an extra Na atom in amorphous Ti47N33O20 (relaxed from the largest voids, mean over sites) was studied in PBEsol on r2SCAN geometries (remark: the same calculation in r2SCAN missed its lab check; a learned potential made the glass; other atoms move most in some hops; single hops understate the barrier to diffusion), where its Em of the easiest single hop equals 1.19 eV and its E_sol(TS) of the lowest-barrier hop, ref. bulk Na equals 1.63 eV.
an extra In atom in amorphous Ta50N32O18 (relaxed from the largest voids, mean over sites) was studied in DFT (r2SCAN) (remark: this method missed its lab check; a learned potential made the glass; some hops don't start from their lowest state; single hops understate the barrier to diffusion), where its Em of the easiest single hop equals 2.49 eV and its E_sol(TS) of the lowest-barrier hop, ref. bulk In equals 4.27 eV.
Within PBEsol on r2SCAN geometries, an additional antimony atom in the amorphous W₅₀Si₂₀N₃₀ matrix (largest-void insertion with ionic relaxation, mean of the per-site values) (remark: the same calculation in r2SCAN missed its lab check; a learned potential made the glass; a lower path may be missing; other atoms move most in some hops; single hops understate the barrier to diffusion) is found to have an Em of the easiest single hop of 1.54 eV.
Within PBEsol on r2SCAN geometries, an additional zirconium atom in the amorphous Ti₃₈B₂₅N₃₇ matrix (largest-void insertion with ionic relaxation, mean of the per-site values) (remark: the same calculation in r2SCAN missed its lab check; a learned potential made the glass; some hops don't start from their lowest state; other atoms move most in some hops; single hops understate the barrier to diffusion) is found to have an Em of the easiest single hop of 1.53 eV and an E_sol(TS) of the lowest-barrier hop, ref. bulk Zr of -0.15 eV.